DFT results

| Crystal | Symmetry | experiment | Functional | Formation energy [eV/atom] |
|---|---|---|---|---|
| cinnabar-type HgO | - | formation enthalpy -90.5 kJ/mol, or -0.469 eV/atom (yellow, hexagonal) | r2SCAN+rVV10 | -0.45 |
| PbS | No. 62 | PbS (Fm-3m): formation enthalpy -100.4 kJ/mol (298 K) | r2SCAN+rVV10 | -0.66 |
| RbVCl<sub>6</sub> | No. 148 | - | r2SCAN+rVV10 | -1.56 |
| RbSb<sub>4</sub>F<sub>13</sub> | No. 82 | - | r2SCAN | -2.52 |
| YCoSn | Pnma | - | r2SCAN | -0.50 |
| ordered In<sub>0.5</sub>Ga<sub>1.5</sub>Se<sub>3</sub> | No. 1 | - | r2SCAN | -0.70 |
| Sc3SnB | Pm-3m | - | PBEsol | -0.64 |
| Ge(NH<sub>3</sub>)Br<sub>2</sub> | No. 8 | - | r2SCAN+rVV10 | -0.53 |
| Zr<sub>3</sub>InC | No. 221 | - | r2SCAN | -0.65 |
| Na<sub>2</sub>Tl | No. 164 | - | r2SCAN | -0.05 |
| LaSi<sub>3</sub>N<sub>5</sub> | No. 19 | - | r2SCAN | -1.48 |
| LaRuGeSi | No. 63 | - | r2SCAN | -0.91 |
| BaCdTi<sub>2</sub>O<sub>6</sub> | No. 148 | - | r2SCAN | -2.91 |
| Pt<sub>4</sub>B | No. 161 | - | r2SCAN | -0.12 |
| ScGaSb<sub>2</sub>O<sub>6</sub> | No. 146 | - | r2SCAN+rVV10 | -2.19 |
| NaVO<sub>2</sub>F<sub>2</sub> | No. 4 | - | r2SCAN | -2.82 |
| CaSiO3 | Cmcm | CaSiO3 (wollastonite, P-1): formation enthalpy -1630 kJ/mol (298 K, derived from reaction equilibria, phase equilibrium experiments) | r2SCAN | -3.26 |
| CsRbCu<sub>2</sub>Se<sub>2</sub> | No. 11 | - | r2SCAN+rVV10 | -0.81 |
| Hg<sub>2</sub>CdO<sub>2</sub>(SO<sub>4</sub>) | No. 2 | - | r2SCAN+rVV10 | -1.15 |
| CuMo<sub>3</sub>Te<sub>3</sub> | No. 176 | - | r2SCAN+rVV10 | -0.11 |
| V-phase Sc<sub>2</sub>AlSi<sub>2</sub> | - | - | r2SCAN | -0.74 |
| SrAuTeF | No. 67 | - | r2SCAN+rVV10 | -2.09 |
| Na<sub>3</sub>Al<sub>2</sub>O<sub>4</sub>F | No. 166 | - | r2SCAN | -2.79 |
| LuAlSnO5 | Pbam | - | r2SCAN | -2.86 |
| Hg<sub>3</sub>(BF<sub>4</sub>)F | No. 1 | - | optB86b-vdW | -1.88 |
| ThScIn2Sn4 | P4/mmm | - | r2SCAN+rVV10 | -0.41 |
| YIrB<sub>2</sub> | No. 62 | - | r2SCAN | -0.81 |
| double perovskite Ba<sub>2</sub>YIrO<sub>6</sub> | - | - | r2SCAN | -2.63 |
| Tl<sub>2</sub>Ag<sub>2</sub>ThTe<sub>4</sub> | No. 12 | - | r2SCAN+rVV10 | -0.69 |
| Pb<sub>3</sub>Bi | No. 63 | - | r2SCAN | 0.02 |
| Ga<sub>3</sub>AsS<sub>3</sub> | No. 7 | - | r2SCAN | -0.70 |
| TaRuAs | F-43m | - | PBEsol | -0.42 |